{"compound": "polar o-ZrO₂ with 6.25% of the cations replaced by Er and 1.56% of the O sites left vacant as compensation", "system": "zero external stress, one special quasi-random Zr₃₀Er₂O₆₃ cell, domain-wall-free switching with interchange of the spacer and polar layers", "method": "r2SCAN+rVV10", "remark": "4f levels left out", "volume per cation site (at the transition state) [Å³]": 34.24, "theoretical band gap (at the transition state) [eV]": 4.04}
{"compound": "(Sr, Sn) co-doped layered hexagonal AlN with 4.17% Sr and 4.17% Sn on the cation sites, layers held flat", "system": "stress-free, Al₄₄Sr₂Sn₂N₄₈ SQS supercell, one configuration", "method": "r2SCAN+rVV10", "volume per cation site [Å³]": 20.56, "c/a ratio": 1.273}
{"compound": "Pca21-phase ZrO₂ in which Ce fills adjacent cation planes normal to a in turn, on 12.5% of the cation sites", "system": "stress-free conditions, Zr₂₈Ce₄O₆₄ computational cell, 32 formula units reversing polarization by the lowest-barrier unconstrained path located", "method": "r2SCAN+rVV10", "volume per cation site (at the transition state) [Å³]": 34.77, "theoretical band gap (at the transition state) [eV]": 2.46}
{"compound": "polar o-HfO₂ with 3.12% of the cations replaced by Sr and 1.56% of the O sites left vacant as compensation", "system": "ε = +1% (biaxial), (111) film, Hf₃₁SrO₆₃ SQS supercell, uniform P reversal along the tetragonal-mediated path", "method": "r2SCAN+rVV10", "remark": "the tetragonal structure is distorted", "volume per cation site (at the transition state) [Å³]": 33.52, "theoretical band gap (at the transition state) [eV]": 4.63}
{"compound": "antipolar Pbca-Hf₀.₅Zr₀.₅O₂ with 12.5% of the host cations replaced by aluminum and 12.5% by niobium", "system": "stress-free, Hf₁₂Zr₁₂Al₄Nb₄O₆₄ SQS supercell, one configuration", "method": "r2SCAN+rVV10", "volume per cation site [Å³]": 32.13}
{"compound": "AlN (wurtzite), Ga content 8.33% and Lu content 8.33% of cation sites", "system": "stress-free, Al₄₀Ga₄Lu₄N₄₈ SQS supercell, one configuration", "method": "r2SCAN+rVV10", "volume per cation site [Å³]": 21.77, "c/a ratio": 1.595, "mean internal parameter u": 0.3827}
{"compound": "polar o-Hf₀.₅Zr₀.₅O₂ co-doped on the cation sublattice with La (12.5%) and Ta (12.5%)", "system": "zero external stress, one special quasi-random Hf₁₂Zr₁₂La₄Ta₄O₆₄ cell, domain-wall-free switching with interchange of the spacer and polar layers", "method": "r2SCAN+rVV10", "remark": "the polar phase is strongly distorted; the band's highest image may be no saddle", "volume per cation site (at the transition state) [Å³]": 35.47, "theoretical band gap (at the transition state) [eV]": 4.23}
{"compound": "polar orthorhombic ZrO₂ (space group Pca2₁)", "system": "(111) thin film, +3% biaxial misfit strain, collective polarization reversal passing through the tetragonal structure", "method": "r2SCAN+rVV10", "remark": "the tetragonal structure is no minimum here, so the path may pass by others", "volume per cation site (at the transition state) [Å³]": 34.83, "theoretical band gap (at the transition state) [eV]": 4.54}
{"compound": "wurtzite ZnO with Mg on 66.7% of the cation sites", "system": "(0001) film at 0% biaxial strain, one quasi-random Mg32Zn16O48 cell, lowest unconstrained path found for polarization reversal in 48 formula units", "method": "r2SCAN+rVV10", "volume per cation site (at the transition state) [Å³]": 23.69, "c/a ratio (at the transition state)": 1.583, "theoretical band gap (at the transition state) [eV]": 2.90}
{"compound": "polar o-ZrO₂ with 3.12% of the cations replaced by Ba and 1.56% of the O sites left vacant as compensation", "system": "εxx = εyy = +1% referred to the polar phase's (111) plane, this phase's own lowest-energy orientation, one SQS realization, Zr₃₁BaO₆₃", "method": "r2SCAN+rVV10", "volume per cation site [Å³]": 34.59, "mean in-plane stress (positive if tensile) [GPa]": 3.0}
{"compound": "wurtzite GaN containing 16.7 at.% lutetium relative to total cations", "system": "(0001) film, -3% biaxial strain, one Ga₄₀Lu₈N₄₈ SQS, lowest-barrier unconstrained switching path found, 48 f.u.", "method": "r2SCAN+rVV10", "volume per cation site (at the transition state) [Å³]": 23.75, "c/a ratio (at the transition state)": 1.727, "theoretical band gap (at the transition state) [eV]": 2.23}
{"compound": "wurtzite Al0.75Sc0.25N with B on 2.08% of the cation sites", "system": "stress-free, one quasi-random Al35Sc12BN48 cell", "method": "r2SCAN+rVV10", "volume per cation site [Å³]": 22.21, "c/a ratio": 1.548, "mean internal parameter u": 0.3917}
{"compound": "tetragonal (P42/nmc) Hf0.5Zr0.5O2", "system": "clamped to the polar phase's (111) plane at -3% biaxial strain, in its own lowest orientation, one quasi-random Hf16Zr16O64 cell", "method": "r2SCAN+rVV10", "remark": "the tetragonal cell is distorted, and is tetragonal only on average", "volume per cation site [Å³]": 34.77, "mean in-plane stress (positive if tensile) [GPa]": 2.7}
{"compound": "monoclinic (P21/c) HfO2 with Al on 12.5% of the cation sites and compensating vacancies on 3.12% of the O sites", "system": "clamped to the polar phase's (111) plane at +2% biaxial strain, in its own lowest orientation, one quasi-random Hf28Al4O62 cell", "method": "r2SCAN+rVV10", "remark": "the monoclinic phase is strongly distorted", "volume per cation site [Å³]": 35.06, "mean in-plane stress (positive if tensile) [GPa]": 5.2}
{"compound": "wurtzite AlN containing 16.7 at.% indium relative to total cations", "system": "(0001)-oriented film at -2% epitaxial strain, biaxial, one Al₄₀In₈N₄₈ special quasirandom structure, uniform switching through the hexagonal layered (h-BN-type) phase", "method": "r2SCAN+rVV10", "volume per cation site (at the transition state) [Å³]": 20.58, "c/a ratio (at the transition state)": 1.582, "theoretical band gap (at the transition state) [eV]": 3.12}
{"compound": "Mg-doped tetragonal (P42/nmc) ZrO₂ with Mg on 3.12% of cation sites and compensating vacancies on 1.56% of O sites", "system": "εxx = εyy = +3% referred to the polar phase's (111) plane, this phase's own lowest-energy orientation, one SQS realization, Zr₃₁MgO₆₃", "method": "r2SCAN+rVV10", "remark": "the tetragonal cell is distorted, and is tetragonal only on average", "volume per cation site [Å³]": 34.48, "mean in-plane stress (positive if tensile) [GPa]": 4.0}